Computed values

The reaction MoO2Cl2 → MoO2Cl* + Cl* at a full inhibitor layer of aniline (bound by aniline → C6H6N* + ½ H2; 2.7 per nm²), less one molecule per cell, on W(110) (clean surface) (1.48 nm² cell, gas at 10 Pa) was studied in transition-state theory on r2SCAN+rVV10 (remark: not checked against measurements; the product can fall back, so it assumes a further step that takes 1 s; with estimated vibrations), where its log10 of the net rate per site in s⁻¹, ignoring competing reactions (250 °C) equals -2.7, its log10 of the net rate per site in s⁻¹, ignoring competing reactions (400 °C) equals -2.1 and its log10 of the net rate per site in s⁻¹, ignoring competing reactions (550 °C) equals -1.7.

The reaction [C4H9S]* + HfCl4 → Cl* + [C4H9S]HfCl3 at a full inhibitor layer of butanethiol (bound by BuSH + NH2* → C4H9S* + NH3; 3.8 per nm²) on aminated monoclinic HfO2(001), with 3.8 bridging NH2 and 3.8 bridging OH per nm² (1.06 nm² cell, gas at 10 Pa) was studied in transition-state theory on rev-vdW-DF2//r2SCAN+rVV10 (remark: not checked against measurements; from a constrained structure, not a true saddle; in the adsorbed product the ligand only bridges to the surface; the constraint may raise the top; the slab has a lower form; with estimated vibrations), where its log10 of the net rate per site in s⁻¹, ignoring competing reactions (150 °C) equals -11.9, its log10 of the net rate per site in s⁻¹, ignoring competing reactions (250 °C) equals -9.8 and its log10 of the net rate per site in s⁻¹, ignoring competing reactions (350 °C) equals -8.3.

Within transition-state theory on optB88-vdW//r2SCAN+rVV10, the reaction [C5H14NSi]* + Ru(EtCp)2 → EtCp* + [C5H14NSi]Ru(EtCp)* (Ru(EtCp)2 = bis(ethylcyclopentadienyl)ruthenium) at a full inhibitor layer of (dimethylamino)trimethylsilane (bound by SiMe3(NMe2) → SiC5H14N* + ½ H2; 2.2 per nm²) on Ru(10-10) (clean surface) (0.92 nm² cell, gas at 10 Pa) (remark: not checked against measurements; from a constrained structure, not a true saddle; its electronic state is in doubt; r2SCAN+rVV10's magnetism here may be an artefact; the final products' energy is unknown; with estimated vibrations) is found to have a log10 of the net rate per site in s⁻¹, ignoring competing reactions (150 °C) of -42.6, a log10 of the net rate per site in s⁻¹, ignoring competing reactions (250 °C) of -34.1 and a log10 of the net rate per site in s⁻¹, ignoring competing reactions (350 °C) of -28.7.

The reaction O-H* + Si(NCO)4 → O-Si(NCO)3* + HNCO on SiOCH, modeled as methylated amorphous SiO2 with 2.8 Si-CH3 and 1.4 OH per nm² (1.45 nm² cell, gas at 10 Pa) was studied in transition-state theory on optB88-vdW//r2SCAN+rVV10 (remark: r2SCAN+rVV10 missed its lab check on sticking probabilities; one patch of a glass that a learned potential made; the slab may have a lower form), where its log10 of the net rate per site in s⁻¹, ignoring competing reactions (150 °C) equals -7.1, its log10 of the net rate per site in s⁻¹, ignoring competing reactions (250 °C) equals -6.3, its log10 of the net rate per site in s⁻¹, ignoring competing reactions (350 °C) equals -5.7 and its log10 of the net rate per site in s⁻¹, ignoring competing reactions (450 °C) equals -5.3.

Within transition-state theory on rev-vdW-DF2//r2SCAN+rVV10, the reaction HfCp(NMe2)3 → Hf(C5H5)(NMe2)2* + NMe2* (HfCp(NMe2)3 = (cyclopentadienyl)tris(dimethylamido)hafnium) at a full inhibitor layer of butanoic acid (bound by nPrCOOH → C4H7O2* + ½ H2; 6.1 per nm²) on bare Cu(111) (1.48 nm² cell, gas at 10 Pa) (remark: not checked against measurements; a structure isn't fully relaxed; a surface atom is drawn up, over an unknown barrier; from a constrained structure, not a true saddle; its electronic state is in doubt; the final products' energy is unknown; with estimated vibrations) is found to have a log10 of the net rate per site in s⁻¹, ignoring competing reactions (150 °C) of -42.1, a log10 of the net rate per site in s⁻¹, ignoring competing reactions (250 °C) of -35.1 and a log10 of the net rate per site in s⁻¹, ignoring competing reactions (350 °C) of -30.4.

The reaction [C2H5O]* + Mo(cht)(CO)3 → [C2H5O]Mo(cht)(CO)2* + CO (Mo(cht)(CO)3 = tricarbonyl(cycloheptatriene)molybdenum) at a full inhibitor layer of ethanol (bound by EtOH → C2H5O* + ½ H2; 6.7 per nm²) on clean TiN (100) facet (1.78 nm² cell, gas at 10 Pa) was studied in transition-state theory on optB88-vdW//r2SCAN+rVV10 (remark: not checked against measurements; from a constrained structure, not a true saddle; its electronic state is in doubt; the final products' energy is unknown; with estimated vibrations), where its log10 of the net rate per site in s⁻¹, ignoring competing reactions (150 °C) equals -54.1, its log10 of the net rate per site in s⁻¹, ignoring competing reactions (250 °C) equals -44.4 and its log10 of the net rate per site in s⁻¹, ignoring competing reactions (350 °C) equals -37.8.

The reaction O-H* + Hf(NMe2)4 → O-Hf(NMe2)3* + HNMe2 (Hf(NMe2)4 = tetrakis(dimethylamido)hafnium) at a full inhibitor layer of bis(dimethylamino)dimethylsilane (bound by SiMe2(NMe2)2 + H* → SiC4H12N* + C2H7N; 2.0 per nm²), less one molecule per cell, on amorphous MoO3 with an OH density of 4.1 nm⁻², as a model of native Mo oxide (1.46 nm² cell, gas at 10 Pa) was studied in transition-state theory on optB88-vdW//r2SCAN+rVV10 (remark: not checked against measurements; from a constrained structure, not a true saddle; its electronic state is in doubt; one patch of a glass that a learned potential made; with estimated vibrations), where its log10 of the net rate per site in s⁻¹, ignoring competing reactions (150 °C) equals 4.1, its log10 of the net rate per site in s⁻¹, ignoring competing reactions (250 °C) equals 4.1 and its log10 of the net rate per site in s⁻¹, ignoring competing reactions (350 °C) equals 4.0.

Within transition-state theory on HSE06-D3(BJ)//r2SCAN+rVV10, the reaction Si-H* + MoO2(acac)2 → Si-(MoO2(acac)2·H)* (MoO2(acac)2 = bis(acetylacetonato)dioxomolybdenum) on H-terminated Si(100)-(2×1), one H per surface dimer atom (2.36 nm² cell, gas at 10 Pa) (remark: r2SCAN+rVV10 missed its lab check on sticking probabilities; a spin crossing wasn't calculated; the path was followed in a higher electronic state) is found to have a log10 of the net rate per site in s⁻¹, ignoring competing reactions (150 °C) of -3.9, a log10 of the net rate per site in s⁻¹, ignoring competing reactions (250 °C) of -3.5, a log10 of the net rate per site in s⁻¹, ignoring competing reactions (350 °C) of -3.3 and a log10 of the net rate per site in s⁻¹, ignoring competing reactions (450 °C) of -3.1.